Relaxed structures from a DFT study of H on N's site at the threading edge (a-type) dislocation in AlN (P63mc)

They can include metastable forms and reference structures, such as a clean host or a free molecule. Learned potentials proposed many of the starting structures, and made any amorphous part.

The defect in the perfect supercell (Al336HN335, charge +1, net moment 1 μB), relaxed in r2SCAN:
672
Lattice="17.088 -18.8346 0 20.1949 18.8346 0 0 0 9.9566" pbc="T T T"
Al 35.704 -0.91 0.006
Al 34.136 1.794 0.001
Al 20.175 15.215 0
Al 16.971 -17.074 0.089
Al 1.467 -0.978 0.085
N 3.086 1.781 1.836
N 15.534 -14.354 1.892
N 18.636 -14.353 1.883
N 21.751 -14.351 1.87
N 10.874 -11.661 1.888
N 13.982 -11.664 1.888
N 17.088 -11.664 1.887
N 20.195 -11.662 1.879
N 23.304 -11.659 1.877
N 9.32 -8.969 1.886
N 12.428 -8.972 1.885
N 15.534 -8.972 1.885
N 18.641 -8.972 1.883
N 21.748 -8.97 1.88
N 24.856 -8.968 1.88
N 7.766 -6.277 1.886
N 10.874 -6.28 1.884
N 13.981 -6.281 1.883
N 17.087 -6.281 1.882
N 20.194 -6.28 1.881
N 23.301 -6.279 1.881
N 26.408 -6.278 1.883
N 29.514 -6.279 1.885
N 6.211 -3.586 1.887
N 9.32 -3.588 1.883
N 12.427 -3.589 1.882
N 15.534 -3.589 1.882
N 18.64 -3.589 1.882
N 21.747 -3.588 1.882
N 24.853 -3.588 1.883
N 27.959 -3.587 1.886
N 31.065 -3.588 1.89
N 1.544 -0.922 1.95
N 4.656 -0.9 1.882
N 7.766 -0.897 1.879
N 10.874 -0.898 1.88
N 13.981 -0.898 1.881
N 17.088 -0.898 1.881
N 20.194 -0.897 1.882
N 23.3 -0.897 1.883
N 26.405 -0.896 1.885
N 29.511 -0.897 1.889
N 32.616 -0.898 1.895
N 35.722 -0.9 1.906
N 6.215 1.795 1.87
N 9.324 1.794 1.877
N 12.43 1.793 1.879
N 15.536 1.793 1.881
N 18.642 1.794 1.882
N 21.747 1.794 1.883
N 24.853 1.795 1.885
N 27.958 1.795 1.888
N 31.062 1.794 1.892
N 34.166 1.79 1.9
N 7.771 4.486 1.875
N 10.877 4.485 1.878
N 13.983 4.484 1.881
N 17.089 4.484 1.882
N 20.195 4.485 1.884
N 23.301 4.486 1.885
N 26.407 4.486 1.886
N 29.514 4.485 1.889
N 32.622 4.482 1.893
N 9.323 7.176 1.879
N 12.429 7.175 1.881
N 15.535 7.174 1.883
N 18.642 7.175 1.885
N 21.748 7.177 1.886
N 24.855 7.177 1.886
N 27.961 7.177 1.887
N 10.875 9.866 1.882
N 13.981 9.865 1.884
N 17.087 9.864 1.886
N 20.195 9.867 1.888
N 23.301 9.869 1.888
N 26.408 9.869 1.887
N 15.532 12.555 1.888
N 18.638 12.553 1.891
N 21.746 12.559 1.892
N 24.853 12.56 1.888
N 17.083 15.244 1.895
N 20.187 15.243 1.899
N 23.298 15.25 1.891
N 17.059 -17.036 1.953
Al 13.974 -15.246 2.487
Al 17.081 -15.226 2.499
Al 20.194 -15.23 2.455
Al 12.424 -12.556 2.479
Al 15.531 -12.553 2.48
Al 18.642 -12.549 2.474
Al 21.753 -12.548 2.467
Al 10.873 -9.866 2.476
Al 13.98 -9.866 2.475
Al 17.087 -9.864 2.474
Al 20.196 -9.862 2.47
Al 23.304 -9.861 2.469
Al 26.41 -9.864 2.47
Al 9.321 -7.176 2.474
Al 12.428 -7.176 2.474
Al 15.534 -7.175 2.473
Al 18.641 -7.174 2.471
Al 21.748 -7.173 2.47
Al 24.854 -7.173 2.471
Al 27.96 -7.175 2.473
Al 4.662 -4.488 2.48
Al 7.77 -4.486 2.475
Al 10.876 -4.486 2.472
Al 13.982 -4.486 2.471
Al 17.088 -4.485 2.471
Al 20.194 -4.484 2.471
Al 23.3 -4.484 2.472
Al 26.405 -4.484 2.473
Al 29.509 -4.487 2.476
Al 3.121 -1.809 2.498
Al 6.222 -1.797 2.474
Al 9.326 -1.796 2.47
Al 12.431 -1.795 2.47
Al 15.536 -1.795 2.47
Al 18.641 -1.794 2.471
Al 21.746 -1.794 2.472
Al 24.851 -1.794 2.473
Al 27.955 -1.795 2.476
Al 31.058 -1.797 2.481
Al 34.158 -1.803 2.488
Al 1.536 0.888 2.475
Al 4.675 0.887 2.455
Al 7.778 0.896 2.467
Al 10.881 0.896 2.469
Al 13.985 0.896 2.47
Al 17.09 0.896 2.471
Al 20.194 0.897 2.472
Al 23.299 0.897 2.473
Al 26.403 0.897 2.475
Al 29.506 0.896 2.479
Al 32.605 0.894 2.487
Al 35.693 0.883 2.517
Al 6.224 3.592 2.463
Al 9.329 3.589 2.467
Al 12.433 3.587 2.469
Al 15.537 3.587 2.471
Al 18.642 3.587 2.472
Al 21.748 3.587 2.473
Al 24.853 3.588 2.475
Al 27.958 3.588 2.477
Al 31.062 3.588 2.481
Al 7.773 6.282 2.467
Al 10.878 6.279 2.469
Al 13.983 6.277 2.471
Al 17.089 6.277 2.473
Al 20.195 6.277 2.474
Al 23.301 6.278 2.475
Al 26.407 6.279 2.476
Al 29.513 6.279 2.477
Al 12.428 8.968 2.472
Al 15.533 8.966 2.474
Al 18.641 8.966 2.476
Al 21.748 8.967 2.476
Al 24.854 8.969 2.476
Al 27.961 8.97 2.476
Al 13.977 11.657 2.475
Al 17.083 11.654 2.478
Al 20.192 11.655 2.48
Al 23.301 11.658 2.479
Al 26.409 11.659 2.476
Al 15.525 14.344 2.481
Al 18.63 14.339 2.486
Al 21.745 14.345 2.486
Al 20.165 17.019 2.515
N 20.201 -15.235 4.345
N 4.675 0.895 4.345
N 13.983 -15.249 4.387
N 17.089 -15.243 4.393
N 12.428 -12.558 4.379
N 15.535 -12.561 4.381
N 18.643 -12.558 4.374
N 21.752 -12.551 4.365
N 10.874 -9.867 4.376
N 13.981 -9.869 4.376
N 17.088 -9.869 4.374
N 20.195 -9.866 4.37
N 23.303 -9.863 4.368
N 26.409 -9.865 4.369
N 9.32 -7.175 4.375
N 12.427 -7.177 4.373
N 15.534 -7.178 4.373
N 18.641 -7.177 4.371
N 21.747 -7.175 4.37
N 24.854 -7.174 4.37
N 27.961 -7.175 4.372
N 4.657 -4.481 4.381
N 7.766 -4.483 4.375
N 10.874 -4.486 4.372
N 13.981 -4.487 4.371
N 17.087 -4.487 4.371
N 20.194 -4.486 4.371
N 23.3 -4.485 4.371
N 26.406 -4.484 4.373
N 29.512 -4.485 4.376
N 3.111 -1.794 4.391
N 6.215 -1.792 4.373
N 9.322 -1.795 4.37
N 12.429 -1.796 4.37
N 15.535 -1.796 4.37
N 18.641 -1.795 4.371
N 21.747 -1.794 4.372
N 24.853 -1.794 4.373
N 27.959 -1.794 4.376
N 31.064 -1.795 4.38
N 34.17 -1.796 4.387
N 1.563 0.903 4.392
N 7.775 0.896 4.365
N 10.878 0.895 4.368
N 13.983 0.895 4.369
N 17.089 0.896 4.37
N 20.195 0.896 4.372
N 23.3 0.897 4.373
N 26.406 0.897 4.375
N 29.512 0.897 4.379
N 32.618 0.896 4.386
N 35.721 0.892 4.406
N 6.219 3.59 4.361
N 9.325 3.588 4.366
N 12.43 3.587 4.369
N 15.536 3.587 4.37
N 18.642 3.588 4.372
N 21.748 3.588 4.373
N 24.854 3.589 4.375
N 27.961 3.588 4.377
N 31.068 3.587 4.381
N 7.77 6.28 4.366
N 10.876 6.278 4.368
N 13.982 6.278 4.37
N 17.089 6.278 4.372
N 20.195 6.279 4.374
N 23.302 6.28 4.375
N 26.408 6.28 4.376
N 29.515 6.279 4.377
N 12.427 8.969 4.371
N 15.534 8.968 4.373
N 18.642 8.97 4.375
N 21.748 8.971 4.376
N 24.855 8.971 4.376
N 27.961 8.97 4.376
N 13.979 11.659 4.375
N 17.086 11.659 4.378
N 20.194 11.661 4.38
N 23.301 11.663 4.379
N 26.407 11.662 4.377
N 15.53 14.349 4.38
N 18.638 14.349 4.385
N 21.748 14.354 4.386
N 20.186 17.038 4.404
Al 21.763 -14.338 4.947
Al 3.145 1.815 4.908
Al 6.232 1.799 4.947
Al 17.076 -17.034 4.954
Al 15.529 -14.346 4.98
Al 18.646 -14.343 4.963
Al 10.872 -11.659 4.967
Al 13.979 -11.659 4.968
Al 17.088 -11.657 4.965
Al 20.198 -11.654 4.959
Al 23.309 -11.652 4.956
Al 9.32 -8.969 4.965
Al 12.427 -8.97 4.964
Al 15.534 -8.969 4.963
Al 18.641 -8.967 4.961
Al 21.75 -8.966 4.959
Al 24.858 -8.965 4.959
Al 7.768 -6.279 4.964
Al 10.875 -6.28 4.963
Al 13.981 -6.279 4.962
Al 17.088 -6.278 4.961
Al 20.194 -6.277 4.96
Al 23.301 -6.276 4.96
Al 26.407 -6.277 4.961
Al 29.513 -6.279 4.964
Al 6.217 -3.589 4.965
Al 9.324 -3.589 4.961
Al 12.43 -3.589 4.96
Al 15.535 -3.588 4.96
Al 18.641 -3.588 4.96
Al 21.747 -3.587 4.96
Al 24.852 -3.587 4.962
Al 27.957 -3.588 4.964
Al 31.062 -3.59 4.968
Al 1.553 -0.91 4.953
Al 4.67 -0.897 4.962
Al 7.775 -0.898 4.959
Al 10.879 -0.898 4.959
Al 13.984 -0.898 4.959
Al 17.089 -0.897 4.96
Al 20.194 -0.897 4.96
Al 23.299 -0.897 4.962
Al 26.404 -0.896 4.964
Al 29.508 -0.898 4.968
Al 32.611 -0.9 4.974
Al 35.713 -0.906 4.989
Al 9.332 1.796 4.955
Al 12.434 1.794 4.958
Al 15.538 1.793 4.959
Al 18.642 1.793 4.96
Al 21.747 1.794 4.962
Al 24.852 1.794 4.963
Al 27.956 1.795 4.966
Al 31.059 1.794 4.971
Al 34.16 1.796 4.982
Al 7.778 4.49 4.954
Al 10.881 4.486 4.957
Al 13.985 4.484 4.959
Al 17.09 4.484 4.961
Al 20.195 4.484 4.962
Al 23.3 4.485 4.963
Al 26.406 4.485 4.965
Al 29.511 4.486 4.967
Al 32.617 4.486 4.971
Al 9.326 7.178 4.957
Al 12.431 7.176 4.96
Al 15.536 7.174 4.962
Al 18.642 7.174 4.963
Al 21.748 7.174 4.964
Al 24.854 7.175 4.965
Al 27.96 7.176 4.965
Al 10.875 9.867 4.96
Al 13.98 9.864 4.963
Al 17.086 9.862 4.965
Al 20.194 9.863 4.966
Al 23.301 9.865 4.966
Al 26.408 9.866 4.965
Al 18.637 12.55 4.97
Al 15.53 12.552 4.967
Al 21.747 12.553 4.971
Al 24.855 12.555 4.968
Al 17.079 15.241 4.974
Al 20.189 15.234 4.981
Al 23.303 15.242 4.98
N 21.764 -14.337 6.848
N 3.174 1.832 6.791
N 6.234 1.8 6.848
N 17.105 -17.051 6.88
N 15.544 -14.363 6.883
N 18.647 -14.357 6.866
N 10.875 -11.661 6.867
N 13.985 -11.666 6.869
N 17.09 -11.665 6.865
N 20.196 -11.661 6.859
N 23.308 -11.654 6.855
N 9.32 -8.969 6.864
N 12.429 -8.973 6.864
N 15.535 -8.973 6.863
N 18.641 -8.972 6.861
N 21.748 -8.969 6.859
N 24.857 -8.967 6.858
N 7.766 -6.276 6.864
N 10.874 -6.28 6.863
N 13.981 -6.281 6.862
N 17.087 -6.281 6.861
N 20.193 -6.28 6.86
N 23.301 -6.278 6.86
N 26.408 -6.277 6.861
N 29.515 -6.278 6.863
N 6.211 -3.584 6.865
N 9.32 -3.588 6.861
N 12.427 -3.589 6.86
N 15.534 -3.59 6.86
N 18.64 -3.589 6.86
N 21.747 -3.588 6.86
N 24.853 -3.587 6.862
N 27.96 -3.587 6.864
N 31.066 -3.588 6.868
N 1.553 -0.879 6.879
N 4.658 -0.89 6.866
N 7.768 -0.896 6.859
N 10.875 -0.898 6.859
N 13.982 -0.898 6.859
N 17.088 -0.898 6.86
N 20.194 -0.897 6.86
N 23.3 -0.896 6.862
N 26.406 -0.896 6.864
N 29.512 -0.896 6.867
N 32.619 -0.898 6.874
N 35.725 -0.899 6.884
N 9.33 1.795 6.855
N 12.432 1.794 6.857
N 15.537 1.793 6.859
N 18.642 1.794 6.86
N 21.747 1.794 6.862
N 24.853 1.795 6.863
N 27.959 1.795 6.866
N 31.066 1.794 6.87
N 34.177 1.791 6.878
N 7.777 4.489 6.853
N 10.88 4.486 6.857
N 13.984 4.484 6.859
N 17.089 4.485 6.86
N 20.195 4.485 6.862
N 23.301 4.486 6.863
N 26.408 4.486 6.865
N 29.515 4.485 6.867
N 32.625 4.481 6.871
N 9.325 7.177 6.857
N 12.43 7.176 6.859
N 15.536 7.175 6.861
N 18.642 7.176 6.863
N 21.748 7.177 6.864
N 24.855 7.178 6.864
N 27.962 7.177 6.865
N 10.876 9.867 6.86
N 13.982 9.865 6.862
N 17.088 9.865 6.864
N 20.195 9.868 6.866
N 23.301 9.87 6.866
N 26.407 9.87 6.865
N 15.533 12.555 6.867
N 18.64 12.556 6.869
N 21.747 12.562 6.871
N 24.852 12.564 6.869
N 17.085 15.246 6.873
N 20.194 15.251 6.878
N 23.296 15.262 6.883
Al 1.625 0.937 7.228
Al 20.219 -15.221 7.425
Al 21.759 -12.541 7.442
Al 20.196 -9.861 7.449
Al 23.306 -9.858 7.447
Al 26.411 -9.862 7.448
Al 18.641 -7.174 7.45
Al 21.748 -7.173 7.449
Al 24.855 -7.172 7.449
Al 13.982 -4.486 7.45
Al 17.088 -4.485 7.449
Al 20.194 -4.484 7.449
Al 23.3 -4.483 7.45
Al 9.327 -1.796 7.449
Al 12.431 -1.796 7.449
Al 15.536 -1.795 7.449
Al 18.641 -1.794 7.449
Al 21.747 -1.794 7.45
Al 4.696 0.904 7.425
Al 7.787 0.897 7.442
Al 10.884 0.896 7.446
Al 13.986 0.896 7.448
Al 17.09 0.896 7.449
Al 20.195 0.897 7.45
Al 6.231 3.596 7.437
Al 9.332 3.59 7.444
Al 12.434 3.587 7.447
Al 15.538 3.587 7.449
Al 7.775 6.285 7.444
Al 10.879 6.28 7.447
Al 13.984 6.278 7.449
Al 12.428 8.969 7.45
Al 17.097 -15.254 7.466
Al 13.976 -15.248 7.465
Al 12.426 -12.557 7.458
Al 15.537 -12.558 7.458
Al 18.644 -12.552 7.451
Al 10.873 -9.866 7.454
Al 13.981 -9.867 7.454
Al 17.088 -9.865 7.452
Al 9.321 -7.176 7.453
Al 12.428 -7.177 7.452
Al 15.535 -7.176 7.451
Al 27.96 -7.175 7.451
Al 4.66 -4.481 7.458
Al 7.769 -4.485 7.452
Al 10.876 -4.486 7.451
Al 26.405 -4.484 7.452
Al 29.51 -4.486 7.454
Al 3.107 -1.783 7.465
Al 6.22 -1.794 7.451
Al 24.852 -1.793 7.452
Al 27.956 -1.794 7.454
Al 31.059 -1.797 7.459
Al 34.162 -1.801 7.467
Al 23.299 0.897 7.451
Al 26.404 0.897 7.454
Al 29.508 0.896 7.457
Al 32.612 0.894 7.462
Al 35.721 0.889 7.462
Al 18.643 3.587 7.45
Al 21.748 3.588 7.451
Al 24.853 3.588 7.453
Al 27.958 3.588 7.455
Al 31.064 3.588 7.459
Al 17.089 6.277 7.451
Al 20.195 6.278 7.452
Al 23.301 6.278 7.453
Al 26.407 6.279 7.454
Al 29.513 6.279 7.455
Al 15.534 8.967 7.452
Al 18.641 8.967 7.454
Al 21.748 8.968 7.455
Al 24.854 8.969 7.455
Al 27.961 8.97 7.454
Al 13.978 11.657 7.453
Al 17.084 11.655 7.456
Al 20.193 11.657 7.458
Al 23.301 11.659 7.457
Al 26.408 11.661 7.455
Al 15.526 14.346 7.458
Al 18.633 14.344 7.461
Al 21.745 14.348 7.464
Al 20.183 17.039 7.462
H 1.978 1.13 8.953
N 20.213 -15.223 9.332
N 21.754 -12.545 9.342
N 20.193 -9.868 9.348
N 23.303 -9.861 9.347
N 26.409 -9.864 9.348
N 18.64 -7.178 9.35
N 21.747 -7.176 9.348
N 24.854 -7.174 9.349
N 13.981 -4.487 9.35
N 17.087 -4.487 9.349
N 20.193 -4.486 9.349
N 23.3 -4.485 9.35
N 9.32 -1.795 9.348
N 12.428 -1.796 9.348
N 15.535 -1.796 9.349
N 18.641 -1.795 9.349
N 21.747 -1.794 9.35
N 4.693 0.899 9.332
N 7.782 0.895 9.342
N 10.881 0.895 9.346
N 13.984 0.895 9.348
N 17.089 0.896 9.349
N 20.195 0.897 9.35
N 6.222 3.591 9.339
N 9.326 3.587 9.344
N 12.431 3.587 9.347
N 15.536 3.587 9.349
N 7.77 6.281 9.345
N 10.876 6.278 9.347
N 13.982 6.277 9.349
N 12.427 8.968 9.35
N 13.981 -15.253 9.366
N 17.11 -15.317 9.374
N 12.429 -12.559 9.357
N 15.543 -12.575 9.358
N 18.64 -12.57 9.351
N 10.874 -9.867 9.354
N 13.984 -9.874 9.354
N 17.088 -9.873 9.352
N 9.319 -7.174 9.353
N 12.428 -7.179 9.352
N 15.534 -7.179 9.351
N 27.96 -7.175 9.351
N 4.649 -4.467 9.358
N 7.763 -4.481 9.353
N 10.873 -4.486 9.35
N 26.406 -4.484 9.351
N 29.511 -4.486 9.354
N 6.203 -1.789 9.351
N 24.852 -1.794 9.351
N 27.957 -1.794 9.354
N 31.061 -1.797 9.358
N 34.163 -1.8 9.367
N 3.058 -1.74 9.374
N 23.3 0.897 9.351
N 26.405 0.897 9.353
N 29.508 0.896 9.356
N 32.605 0.892 9.361
N 35.687 0.882 9.361
N 18.642 3.587 9.35
N 21.748 3.588 9.351
N 24.854 3.589 9.353
N 27.961 3.589 9.355
N 31.068 3.587 9.359
N 17.089 6.278 9.351
N 20.196 6.279 9.352
N 23.302 6.28 9.353
N 26.408 6.28 9.354
N 29.515 6.279 9.355
N 15.533 8.967 9.352
N 18.641 8.969 9.354
N 21.749 8.971 9.354
N 24.854 8.972 9.354
N 27.961 8.972 9.354
N 13.978 11.658 9.353
N 17.083 11.656 9.355
N 20.194 11.661 9.358
N 23.3 11.665 9.357
N 26.404 11.667 9.355
N 15.527 14.347 9.358
N 18.629 14.341 9.361
N 21.743 14.356 9.365
N 20.161 17.014 9.36
Al 18.643 -14.354 9.945
Al 21.777 -14.321 9.931
Al 10.872 -11.659 9.945
Al 13.982 -11.665 9.945
Al 17.089 -11.661 9.945
Al 20.195 -11.656 9.937
Al 23.311 -11.648 9.935
Al 9.32 -8.969 9.943
Al 12.428 -8.971 9.942
Al 15.535 -8.97 9.942
Al 18.641 -8.968 9.939
Al 21.749 -8.966 9.937
Al 24.858 -8.964 9.937
Al 7.767 -6.278 9.943
Al 10.875 -6.28 9.941
Al 13.982 -6.28 9.94
Al 17.087 -6.278 9.939
Al 20.194 -6.277 9.938
Al 23.301 -6.277 9.938
Al 26.407 -6.277 9.94
Al 29.512 -6.28 9.942
Al 6.215 -3.587 9.945
Al 9.323 -3.59 9.94
Al 12.429 -3.589 9.939
Al 15.535 -3.589 9.938
Al 18.641 -3.588 9.938
Al 21.746 -3.587 9.939
Al 24.852 -3.587 9.94
Al 27.957 -3.588 9.942
Al 31.06 -3.591 9.946
Al 4.66 -0.894 9.945
Al 7.772 -0.899 9.936
Al 10.879 -0.899 9.937
Al 13.984 -0.898 9.937
Al 17.089 -0.898 9.938
Al 20.194 -0.897 9.939
Al 23.299 -0.896 9.94
Al 26.403 -0.897 9.942
Al 29.506 -0.898 9.946
Al 6.256 1.803 9.931
Al 9.337 1.795 9.935
Al 12.435 1.793 9.937
Al 15.538 1.793 9.938
Al 18.642 1.793 9.939
Al 21.747 1.794 9.94
Al 24.851 1.795 9.942
Al 27.954 1.795 9.944
Al 31.052 1.794 9.949
Al 3.248 1.873 9.923
Al 7.782 4.492 9.932
Al 10.882 4.486 9.935
Al 13.985 4.484 9.938
Al 17.09 4.484 9.939
Al 20.195 4.484 9.94
Al 23.3 4.485 9.942
Al 26.405 4.486 9.943
Al 29.51 4.486 9.946
Al 9.327 7.179 9.936
Al 12.431 7.175 9.938
Al 15.536 7.173 9.94
Al 18.642 7.173 9.941
Al 21.748 7.175 9.942
Al 24.854 7.176 9.943
Al 27.96 7.177 9.943
Al 10.875 9.867 9.939
Al 13.98 9.864 9.941
Al 17.086 9.861 9.943
Al 20.194 9.863 9.945
Al 23.301 9.866 9.944
Al 26.407 9.868 9.943
Al 18.634 12.544 9.948
Al 15.529 12.551 9.945
Al 21.747 12.552 9.95
Al 24.852 12.561 9.945
Al 15.533 -14.362 9.952
Al 32.605 -0.902 9.952
Al 32.616 4.486 9.95
Al 17.074 15.237 9.952
Al 23.292 15.253 9.951
